Simulation summary

r2SCAN predicts that O<sub>i</sub> (q = 0) in cubic Laves phase GdNi<sub>2</sub> (supercell of 24 atoms) has an electronic density of states near the Fermi level (within about 0.4 eV) of 0.576 states/eV per atom, a spin polarization ratio near the Fermi energy of 23.91 % and a highest spin magnetic moment among all atomic sites of 7.166 μ_B. r2SCAN gives a two-dimensional crystal of F8 Hf1 Sn2 an EA of 1.46 eV. HSE06 gives hexagonal Ce1 Zn5 (P6/mmm, hexagonal) (remark: doubtful) a spin polarization ratio near the Fermi energy of 3.06 %. r2SCAN predicts that RbRuF6 (R-3m) has a magnetic moment of 0.38 Bohr magnetons per atom. SG4 gives orthorhombic Lu2 S2 Te1 (Immm, orthorhombic) a CBM effective mass of 0.32 m₀. r2SCAN predicts that the CsCl-type LuCd (110) surface (Pm-3m, cubic) (15.3 Å thick film) has an average nearest-neighbor distance of 3.146 Å, a height difference between the highest and lowest nuclei in the film of 12.90 Å and a closest atom–atom distance of 3.138 Å. PBEsol gives Cl substituting for O in YAsO (Cm) (1 in 10) an energy of substitution of 3.92 eV. r2SCAN predicts that the tetragonal Ge2 Pd2 Tb1 (100) surface (I4/mmm, tetragonal) (4.2 Å thick film) has an E<sub>surf</sub> of 1.31 J/m2. PBEsol gives InSbTe4 (C2/m) a cell length a of 13.33 Å, a b lattice parameter of 4.324 Å, a c of 7.512 Å, a mass density of 6.880 g cm⁻³, an average nearest-neighbor distance of 3.015 Å and a β (conventional cell) of 123.6 deg. PBEsol gives orthorhombic B4 Co4 Fe3 Ni1 (Cmm2, orthorhombic) an electronic density of states near the Fermi level (within about 0.4 eV) of 0.893 states/eV per atom, a spin polarization ratio near the Fermi energy of -34.18 % and a highest spin magnetic moment among all atomic sites of 1.860 μ_B. PBEsol+SOC predicts that O substituting for F in alpha-AlF3 (R-3c) (1 in 24) has a net spin magnetic moment per cell of 1 μ_B, a highest spin magnetic moment among all atomic sites of 0.710 μ_B and a maximum absolute local orbital moment of 0.004 μ_B. HISS predicts that Li2CdSiS4 (I-4) (remark: doubtful) has a hole effective mass (harmonic mean over directions) of 1.448 m₀. HSE06 predicts that the tetragonal Mg5 Pd4 Sn1 (110) surface (P4/mmm, tetragonal) (4.4 Å thick film) has a vacuum work function of 3.97 eV. PBEsol predicts that the tetragonal Ag1 Hf1 Nb1 (100) surface (P4/nmm, tetragonal) (5.1 Å thick film) has an E<sub>surf</sub> of 2.09 J/m2. r2SCAN predicts that the rock salt indium monoarsenide (110) surface (12.0 Å thick film) has an electronic density of states near the Fermi level (within about 0.2 eV) of 0.463 states/eV per atom. PBEsol+U predicts that rhombohedral O4 Pu1 Sr1 (R-3m, rhombohedral) has a highest spin magnetic moment among all atomic sites of 2.635 μ_B.